Formula, Symmetry, Method, Result
Ta3Co3Rh2, Amm2, DFT-PBEsol, D(E) averaged from about 0.4 eV below to about 0.4 eV above E_F 0.872 states/eV per atom; Hill shear modulus 79.67 GPa; Hill-averaged Young's modulus 216.6 GPa; maximum zone-centre vibrational frequency of the computational cell 232.8 cm⁻¹; mixing energy relative to Ta3Rh5 and Ta3Co5 in the Cmmm structure 26.89 meV atom⁻¹; Poisson's ratio (Hill) 0.359
NiCuSn4, P4/mmm, optB88-vdW, D(E) averaged from about 0.4 eV below to about 0.4 eV above E_F 0.427 states/eV per atom
Ca6MgCd3Ga2, I4mm, DFT-r2SCAN, D(E) averaged from about 0.4 eV below to about 0.4 eV above E_F 0.572 states/eV per atom
CrIr3, Pm-3m, WC, D(E) averaged from about 0.4 eV below to about 0.4 eV above E_F 0.771 states/eV per atom; near-E_F spin polarization 37.12 %; max. atomic spin moment m_s 1.626 μ_B